At the r2SCAN meta-GGA level, TaIrPd [No. 63] shows a states at Fermi level with spin-orbit coupling of 0.33 per eV per atom.

At the r2SCAN meta-GGA level, HfAgZn14 [No. 38] shows a states at Fermi level with spin-orbit coupling of 0.24 per eV per atom.

At the r2SCAN+rVV10 level, Ba2ZnBi5 [No. 107] shows a states at Fermi level with spin-orbit coupling of 0.58 per eV per atom.

According to r2SCAN meta-GGA, MnSn2 [No. 70] has a states at Fermi level with spin-orbit coupling of 0.48 per eV per atom.

At the r2SCAN meta-GGA level, Sc4Au3In [R-3m] shows a states at Fermi level with spin-orbit coupling of 0.61 per eV per atom.

At the r2SCAN meta-GGA level, Hf2TiNi3PdAs4 [No. 6] shows a states at Fermi level with spin-orbit coupling of 0.12 per eV per atom.

According to r2SCAN meta-GGA, Cr2CoIr5 [No. 38] has a states at Fermi level with spin-orbit coupling of 0.76 per eV per atom and a cohesive energy with spin-orbit coupling of 5.61 eV/atom.

At the r2SCAN meta-GGA level, MgPdAu2 [I-4m2] shows a states at Fermi level with spin-orbit coupling of 0.24 per eV per atom.

According to r2SCAN meta-GGA, U2MnCo3Si4 [No. 115] has a states at Fermi level with spin-orbit coupling of 0.70 per eV per atom.

At the r2SCAN meta-GGA level, FeIr2Al8 [Immm] shows a states at Fermi level with spin-orbit coupling of 0.18 per eV per atom and a cohesive energy with spin-orbit coupling of 4.75 eV/atom.

According to r2SCAN meta-GGA, PuRu2 [No. 227] has a states at Fermi level with spin-orbit coupling of 1.16 per eV per atom.

According to r2SCAN meta-GGA, RhPd15Bi4 [P4/mmm] has a states at Fermi level with spin-orbit coupling of 0.55 per eV per atom.